Task: estimate the PBE result for NbSiC2 (P3m1) (+0.8% biaxial strain in the (0001) plane).
Answer: average volume per atom 13 Å3/atom

Task: estimate the r2SCAN result for orthorhombic TaCrO4 (Cmmm, orthorhombic).
Answer: net spin moment 0.5 μ_B/atom

Q: What does PBE give for hexagonal InGaO3 (P63/mmc) (+0.5% uniaxial strain along [0001])?
A: The strain energy per atom is 0.176 meV atom⁻¹ and the uniaxial stress (tension positive) is 1.013 GPa.

Task: estimate the PBE result for rhombohedral Mo6SbTe8 (R-3, rhombohedral).
Answer: electronic density of states near the Fermi level (within about 0.4 eV) 0.439 states/eV per atom

Task: estimate the PBE result for Pt3PdSi4 (Pm) (-1.6% biaxial strain in the (001) plane).
Answer: unit cell dimension a 5.557 Å, b-axis length 3.535 Å, cell length c 6.127 Å, theoretical density 11.09 g/cc, mean NN distance 2.435 Å and smallest first-neighbour distance of palladium 2.437 Å

Task: estimate the HSE06@PBE result for monoclinic ZrBr4 (P2/c, monoclinic) (under biaxial strain of -3% in the (001) plane).
Answer: calculated band gap E_g 4.1 eV

Task: estimate the PBEsol result for tetragonal Sn2LaKO6 (P4/mmm, tetragonal).
Answer: calculated band gap E_g 1.6 eV

Q: What does LDA give for cubic Mn2LiTe4 (Fd-3m, cubic) (ferromagnetic (001) planes stacked antiferromagnetically)?
A: The net spin moment is 0.0 μ_B/atom.

Q: What does r2SCAN give for NaLaTi2O6 (P4/mmm)?
A: The unit cell dimension a is 3.866 Å, the cell length c is 7.826 Å, the theoretical density is 5.019 g/cc and the mean NN distance is 2.084 Å.

Q: What does PBEsol give for tetragonal CuAuTi2Si4 (P-4m2, tetragonal) (at p = 10 GPa)?
A: The average volume per atom is 13 Å3/atom.

Task: estimate the GW (G0W0@PBE) result for hexagonal SnSrNa2O4 (P-6m2, hexagonal) (+1.6% [0001] uniaxial strain, lateral dimensions fixed).
Answer: calculated band gap E_g 1.9 eV

Task: estimate the SevenNet-l3i5 (machine-learned potential) result for trigonal AlLiS2 (P3m1, trigonal).
Answer: elastic constant C44 7.07 GPa